DFT results

F-43m SiC(110) on F-43m BP(110) / r2SCAN+rVV10 / work of separation W_sep: 4.86 J m⁻² / minimum distance across the interface d_min: 1.68 Å / interface dipole: -0.722 eV
Pnma PdSi(011)/I4/mmm Ba₂SnO₄(001) stack / r2SCAN+rVV10 with HSE06 band edges (remark: this method failed a lab check: a barrier's change between two metals on one substrate) / Schottky barrier to the conduction band: 0.858 eV / Schottky barrier to the valence band: 3.56 eV
V₃CAs (space group Cmcm, No. 63), partner: GaN(10-10) / r2SCAN+rVV10 with HSE06's edges / n-type Schottky barrier height on GaN(101̄0) (r2SCAN+rVV10 with HSE06 band edges): 1.26 eV / p-type Schottky barrier height on GaN(101̄0) (r2SCAN+rVV10 with HSE06 band edges): 1.99 eV
Fddd Ag₂SO₄(001) covered by Fm3̄m Li₂O(111) / r2SCAN+rVV10 / work of separation W_sep: 0.778 J m⁻² / minimum distance across the interface d_min: 1.89 Å / interface dipole: -2.15 eV
1L-In2Se3-oct/1L-GeS / r2SCAN+rVV10 (remark: unreliable, as it has next to no gap) / interlayer binding energy: 16.1 meV/Å^2 / interlayer distance d: 3.24 Å / interface dipole: 0.246 eV
I4/mmm Ba₂PbO₄(001)/I4̄3m Ca₄Al₆O₁₃(100) heterojunction / r2SCAN+rVV10 with HSE06 band edges / valence band offset (Ba₂PbO₄ relative to Ca₄Al₆O₁₃): 0.436 eV / conduction band offset (Ba₂PbO₄ relative to Ca₄Al₆O₁₃): -2.75 eV
InAs0.875Sb0.125/In0.1875Al0.8125As0.4375Sb0.5625 on In0.75Al0.25As(001) / HSE06+SOC / conduction band offset (In₀.₁₈₇₅Al₀.₈₁₂₅As₀.₄₃₇₅Sb₀.₅₆₂₅ relative to InAs₀.₈₇₅Sb₀.₁₂₅): 1.22 eV / valence band offset (InAs₀.₈₇₅Sb₀.₁₂₅ relative to In₀.₁₈₇₅Al₀.₈₁₂₅As₀.₄₃₇₅Sb₀.₅₆₂₅): 0.151 eV / computed energy gap of InAs₀.₈₇₅Sb₀.₁₂₅: 0.139 eV / computed energy gap of In₀.₁₈₇₅Al₀.₈₁₂₅As₀.₄₃₇₅Sb₀.₅₆₂₅: 1.51 eV
Pbam PbZrO₃(001) covered by Pnma SrSnO₃(010) / r2SCAN+rVV10 / work of separation W_sep: 2.67 J m⁻² / minimum distance across the interface d_min: 2.06 Å / interface dipole: -1.20 eV
P6₃/mmc WSe₂(0001) covered by Fm3̄m CdO(100) / r2SCAN+rVV10 / work of separation W_sep: 0.531 J m⁻² / minimum distance across the interface d_min: 3.02 Å / interface dipole: 0.0631 eV
Cmc2₁ Bi₂SiO₅(110) covered by F4̄3m SiGe(110) / r2SCAN+rVV10 / work of separation W_sep: 2.05 J m⁻² / minimum distance across the interface d_min: 1.65 Å / interface dipole: 1.77 eV
Pbcn MgNb₂O₆(110) covered by Fm3̄m LiCl(100) / r2SCAN+rVV10 / work of separation W_sep: 0.595 J m⁻² / minimum distance across the interface d_min: 1.90 Å / interface dipole: 0.164 eV
Fm3̄m LuN(100) covered by Fm3̄m MgO(100) / r2SCAN+rVV10 / work of separation W_sep: 0.606 J m⁻² / minimum distance across the interface d_min: 2.46 Å / interface dipole: -0.397 eV
P6₃/mmc BN(0001) covered by I4/mmm RbAgO(110) / r2SCAN+rVV10 / work of separation W_sep: 0.311 J m⁻² / minimum distance across the interface d_min: 3.23 Å / interface dipole: -0.0961 eV
P6₃/mmc GaS(0001) covered by P3̄m1 CaO₂H₂(0001) / r2SCAN+rVV10 / work of separation W_sep: 0.245 J m⁻² / minimum distance across the interface d_min: 2.88 Å / interface dipole: -0.213 eV
W on AlGaAs2(001) / r2SCAN / γ_int: 2.13 J m⁻²
ZrCoSi (space group Pnma) / r2SCAN / mass density: 6.68 g/cc / decomposition energy (negative if stable): -37 meV atom⁻¹ / cohesive energy: 5.84 eV/atom / D(EF): 0.45 per eV per atom